DFT (r2SCAN) predicts that PbYbF6 (space group C2/m) has a m(Yb) of 0.95 μB.
DFT (r2SCAN) gives Pd2InSn2 (space group Pmmn) a L* value of 85, a colour parameter a* of 0.00, a CIELAB yellow-blue coordinate b* of 2 and a CIELAB chroma C* of 2.
DFT (r2SCAN) gives Ca2IrGa12 (space group P4/mmm) an optical absorption per unit volume of a small spherical particle in water between 400 and 700 nm of 12 μm²/μm³ and an optical absorption per unit volume of a small spherical particle in water between 700 and 1350 nm of 4.9 μm²/μm³.
DFT (r2SCAN) predicts that PrRuSn (space group Pnma) has an average Pr Bader charge of 1.37 e, an average Ru Bader charge of -1.08 e and an average Sn Bader charge of -0.29 e.
DFT (r2SCAN) gives ordered Sr0.5Ca0.5Ga2 (space group Immm) a volume per atom of 24.4 Å³/atom.
DFT (r2SCAN) predicts that Fe2Co5Ni (space group I4/mmm) has an unscreened Drude plasma frequency ħω_p of 6.84 eV, a lowest plasmon energy of 11.88 eV, a Q_LSP (−ε′/ε″) at 633 nm of 0.38, an opaque-surface solar absorptance α_sol of 32 %, a light transmittance τ_v of a 10 nm layer of 21 % and a width of the photon-energy range with hyperbolic dispersion of 0.00 eV.
DFT (r2SCAN) gives Y2NiIrB2N2 (space group P-4m2) an Y 4d PDOS per atom integrated over occupied states of 1.6, an yttrium 4d band centre (filled states only, Fermi level at zero) of -4.15 eV, a Ni 3d PDOS per atom integrated over occupied states of 8.8, a nickel 3d band centre (filled states only, Fermi level at zero) of -2.64 eV, an Ir 5d PDOS per atom integrated over occupied states of 7.9 and an iridium 5d band centre (filled states only, Fermi level at zero) of -4.14 eV.
DFT (r2SCAN) gives the 119Sn Mössbauer resonance in Ba3SnNb2O9 (space group P-3m1) a Sn Mössbauer isomer shift with respect to CaSnO3 or SnO2 of 4.17 mm/s, a QS(Sn) of 0.27 mm/s, an electric field gradient V_zz at Sn of -3.21 ×10²¹ V/m² and a η_Q(Sn) of 0.00.
hybrid DFT (HSE06) gives Cu5AuGe (space group Cmmm) a calculated electronic band gap of 0.00 eV.
DFT (r2SCAN) predicts that CrMnP2 (space group P2_1/m) has an abs(C_Q) for Mn of 29.3 MHz and a highest nuclear quadrupole resonance frequency of manganese of 8.75 MHz.
DFT (r2SCAN) predicts that YRh5Sb2 (space group Immm) has a real part of the dielectric function at 633 nm of -4.4 and an ε_2 at 633 nm of 28.
DFT (r2SCAN) gives MgPt4P6 (space group C2/c) a Pt 5d PDOS per atom integrated over occupied states of 8.8, a platinum 5d band centre (filled states only, Fermi level at zero) of -3.95 eV, a P 3p PDOS per atom integrated over occupied states of 3.6 and a phosphorus 3p band centre (filled states only, Fermi level at zero) of -4.13 eV.
DFT (r2SCAN) predicts that TbY3S6 (space group P21/m) has a ΔE(VB1–VB2) of 0.37 eV.
DFT (r2SCAN) gives Ti2Co2Zn (space group P4/mbm) a Ti 3d PDOS per atom integrated over occupied states of 3.0, a titanium 3d band centre (filled states only, Fermi level at zero) of -2.10 eV, a Co 3d PDOS per atom integrated over occupied states of 7.9, a cobalt 3d band centre (filled states only, Fermi level at zero) of -2.03 eV, a Zn 3d PDOS per atom integrated over occupied states of 9.9 and a zinc 3d band centre (filled states only, Fermi level at zero) of -7.31 eV.
r2SCAN+U+rVV10 shifted to the HSE06 gap gives K2CaMnBr6 (space group R-3) a static index of refraction (electronic only) of 1.77, an optical dielectric constant of 3.12, a n(589 nm) of 1.80, a double refraction at long wavelengths of 0.011, a birefringence at 589 nm of 0.012 and an Abbe value of 32.
DFT (r2SCAN) gives Ba2(OH)2BrCl (space group P3m1) a C11 of 53.6 GPa, a C12 of 26.5 GPa, a C13 of 17.0 GPa, a C33 of 55.3 GPa, a C44 of 6.3 GPa and a C14 of 0.3 GPa.